Simulation summary

formula	symmetry	system	functional	remark	result
amorphous Sn–Zn mixed oxide, Sn:Zn = 1:1 in at.%	-	-	r²SCAN	a learned potential made the glass; this method missed its lab check	density 6.20 g/cm³
gaseous EtCp	-	name: ethylcyclopentadienyl radical	binary-encounter-Bethe (BEB) theory on G0W0 levels//ωB97X-D3(BJ)	not checked against measurements	electron-impact TICS at 70 eV 18.0 Å²; electron-impact TICS at 100 eV 17.3 Å²; electron-impact TICS at 200 eV 13.6 Å²; electron-impact TICS at 500 eV 7.88 Å²; electron-impact TICS at 1000 eV 4.76 Å²
alpha-quartz SiO₂	#154	complex of substitutional aluminum on the silicon site and an interstitial fluorine atom (Al(Si)–Fᵢ), net spin 1 μB at charge +1 and 0 μB at charge 0	r²SCAN	the same atoms are lower as another defect; one charge would lose its carrier to a band; depends on the cell's size; such energies were too low in their lab check	Eem for electron capture at q = +1 (vertical, if radiative) 6.32 eV; E_abs for hole photoemission to the valence band from q = +1 (vertical) 0.29 eV
ZnTe	F-43m	Sb on Zn's site, in its lowest form at each charge	HSE	not checked against measurements	one third of the trace of the isotropic elastic dipole tensor, Tr(P)/3, in the +1 charge state with the Fermi energy at the valence-band edge (positive if the defect expands the lattice) 8.5 eV
3-atom Sb cluster on hydroxylated monoclinic HfO₂(1̄11), with 2.3 terminal OH and 2.3 bridging OH per nm²	-	unreacted with the surface	r2SCAN+rVV10	this method missed its lab check	energy of the heaped or upright form relative to the flat-lying form 0.04 eV
the reaction Al(CH3CH(CH2)CH3)2Cl* → Al(CH3CH(CH2)CH3)Cl* + CH3CH(CH2)CH3* on Al/Ru-terminated RuAl(110)	-	-	RPBE//rev-vdW-DF2	-	forward barrier Ea,fwd, referenced to the adsorbed reactant 0.18 eV; ETS − E(gas-phase reactant) -0.35 eV
polar Pca2₁ phase of HfO₂ with 12.5 cat.% Ti	-	(111) film at +2% biaxial strain, one quasi-random Hf28Ti4O64 cell, uniform polarization reversal with oxygen crossing the cation planes, through Pbcm	HSE06 on r2SCAN+rVV10 geometries	not checked against measurements	activation barrier for ferroelectric switching 192.4 meV per formula unit
interstitial potassium near the interface between Si₄O₅N₂ and Si(001)	-	0.3 Å into the Si from interface 2, bonded to 1 H + 2 N + 6 O at charge +1, bonded to 1 H + 2 N + 2 O + 2 Si at charge -1	HISS	one site in one model; includes a wider rearrangement of the stack; its depth differs with its charge; the same calculation in HSE06 missed its lab check	U_eff (q = 0) -2.16 eV
amorphous In-Ga oxide (In:Ga = 1:5)	-	O atom (bonded to 3 Ga at 1.83 to 2.00 Å), defect-free, quenched sample 3	HSE06 on r2SCAN geometries	such values missed their lab check; a learned potential made the glass	C_Q(¹⁷O) 4.38 MHz
hexagonal La₂O₃	#164	complex of substitutional fluorine on the oxygen site and substitutional silicon on the lanthanum site (F(O)–Si(La)), charge 0, on the O site with 4 La at 2.37 to 2.45 Å	r²SCAN	-	O Bader charge averaged over 2 atoms located 4.0 Å from the center of the defect -1.37 e; Bader partial charge q on one oxygen atom lying 4.1 Å from the defect center -1.44 e; La Bader charge averaged over 2 atoms located 4.1 Å from the center of the defect 2.07 e; La Bader charge averaged over 2 atoms located 4.6 Å from the center of the defect 2.09 e; La Bader charge averaged over 2 atoms located 5.4 Å from the center of the defect 2.08 e
ordered Hf₀.₅Zr₀.₅O₂	#7	substitutional chromium on the hafnium site (Cr(Hf)), polar orthorhombic phase, Hf and Zr in alternate (001) planes, charge -1, spin 3/2, about C1 symmetry, nucleus: O with 1 Cr at 2.10 Å, 2 Zr at 2.13 to 2.30 Å and 1 Hf at 2.24 Å, 2.1 Å from the atom with the most spin	r2SCAN on HSE06 geometries	-	local spin population from Voronoi analysis 0.010 electrons
ZrSSe stacked AbC BaC on a ZrS₂ layer, its S side down and Se side up (S-Zr-Se)	-	sites lettered from the bottom, anions in capitals, strained to a common lattice	HSE06-D3(BJ) on r2SCAN+rVV10 geometries	not checked against measurements	electrostatic potential step Δφ across the slab (vacuum above minus below) -53.7 mV
Al(dmap) adsorbed on Al/Cu-terminated θ-CuAl2(101)	-	dmap: 1-dimethylamino-2-propoxide	rev-vdW-DF2	-	shortest Al–Cu bond length between adsorbate and surface 2.45 angstrom; minimum Al(ads)-Al(surf) bond distance 2.73 angstrom; shortest O–Al bond length between adsorbate and surface 1.91 angstrom; intramolecular C–C bond length of the adsorbed species 1.52 angstrom; Al-O bond length of the adsorbed species 1.89 angstrom; C-O bond length of the adsorbed species 1.45 angstrom
thermal ALD of Ru on Ru(0001) from Ru(hfac)2(CO)2, then O3, then H2	-	doses: 10 Pa for 2 s then 100 Pa for 10 s then 100 Pa for 10 s, with 5 s purges, hfac: hexafluoroacetylacetonate	a mean-field microkinetic model on r2SCAN+rVV10//rev-vdW-DF2 (worse than guessing on published processes)	this model missed its lab check; the model has no sink for the precursor's carbon, so any that stays limits growth; self-limited growth	net per-cycle Ru growth at 200 °C 1.5 atoms/nm²; net per-cycle Ru growth at 300 °C 1.3 atoms/nm²; net per-cycle Ru growth at 400 °C 1.1 atoms/nm²
isolated Co adatom on Al(111) with 0.25 ML of Co substituted into the surface layer	-	-	GGA-PBEsol	the same calculation in r2SCAN+rVV10 missed its lab check on metal adatoms; a lower site may have been missed; the adatom is metastable, as it's lower once it enters or rearranges the surface; the adatom is partly embedded, or the surface buckles under it; probably depends on the cell's size; the clean slab's structure differs between functionals; the added element's arrangement is assumed	Eb of the adatom relative to the free atom (negative = bound) -6.837 eV
InP	#216	ordered substitutional alloy with Si occupying 1/8 of the In sites, neutral In7SiP8 cell of symmetry F-43m, in shear on (111) along [11-2], other stresses relaxed	r²SCAN	not checked against measurements; earlier instabilities weren't tested	ideal shear strength (first maximum of the true stress) 3.63 GPa; γ_eng at τ_peak 37.1 %; Δτ_ideal/τ_ideal(pure host) -23.6 %
interstitial H in amorphous In-Sn oxide (In:Sn = 5:1)	-	charge -1, with H bonded to Sn at 1.74 Å, In at 1.85 Å, and 2.44 Å from the nearest O	r²SCAN	a learned potential made the glass; this method's wavenumbers just missed their lab check	wavenumber of the stiffest harmonic H mode 2102 cm⁻¹; q_Bader(H) -0.46 e
amorphous Ga-Zn oxide (Ga:Zn = 1:5)	-	O atom (of a hydroxyl; neighbours Zn at 1.97 Å (which has 4 O), Zn at 2.06 Å (3 O), Zn at 2.36 Å (5 O); H at 0.984 Å; 0.98 Å from the defect) at interstitial H (charge -1; as a hydroxyl; nearest metals Zn at 2.5 Å, Zn at 2.6 Å, Zn at 2.7 Å, Zn at 2.8 Å and Zn at 2.9 Å)	HSE06 on r2SCAN geometries	such values missed their lab check; a learned potential made the glass; metals trap two of the electrons, and in HSE06 such forms are almost never as stable as charge +1; includes a lasting rearrangement of the glass	C_Q(¹⁷O) -5.74 MHz; quadrupolar asymmetry 0.53
unimolecular gas-phase decomposition of Sb(NCO)₃ to Sb(NCO)₂ + NCO	-	-	B2GP-PLYP-D3(BJ)//ωB97X-D3(BJ)	not checked against measurements	ΔE_diss(0 K) 3.50 eV
amorphous oxide of In and Ga in the atomic ratio 2:1	-	Ga atom (bonded to 5 O at 1.88 to 2.11 Å), defect-free, quenched sample 6	r²SCAN	such values missed their lab check; a learned potential made the glass	C_Q (e²qQ/h) of ⁷¹Ga -19.3 MHz; quadrupolar asymmetry 0.44
amorphous In-Zn oxide (In:Zn = 1:5)	-	O atom (bonded to 1 In and 3 Zn at 1.94 to 2.18 Å), defect-free, quenched sample 5	HSE06 on r2SCAN geometries	such values missed their lab check; a learned potential made the glass	C_Q(¹⁷O) 1.78 MHz
AlN	-	interstitial oxygen atom (Oᵢ), net spin 1 μB at charge -1 and 0 μB at charge -2, in a metastable form at charge -1	DD-r2SCAN + one-dimensional multiphonon theory with HSE06 coupling	one charge is never the lowest (negative U); such values missed their lab check badly, and real capture can be far faster	direct multiphonon-emission cross section for conduction-band electron capture at 300 K, q = -1 6.2e-23 cm²
amorphous oxide of Ga and Zn in the atomic ratio 1:1	-	Zn atom (bonded to 4 O; 3.10 Å from the defect) at interstitial H (charge +1; as a hydroxyl; nearest metals Ga at 2.4 Å, Ga at 2.5 Å, Zn at 2.8 Å, Zn at 2.8 Å and Ga at 3.0 Å)	r²SCAN	such values missed their lab check; a learned potential made the glass	⁶⁷Zn quadrupolar coupling constant C_Q 5.8 MHz; quadrupolar asymmetry 0.50
As₂Se₃ (amorphous)	-	reaction Se-Se + H2 → Se-H + H-Se of one molecule with one Se-Se bond, at one 2.37 Å bond picked for a low product, with the attacked Se bonded to 1 Se and 1 As, and the leaving Se to 1 Se and 1 As at an angle of 97° to the bond	rev-vdW-DF2 on r2SCAN+rVV10 geometries	not checked against measurements; a learned potential made the glass	ΔE(free molecule + empty glass → pre-reaction complex) 0.22 eV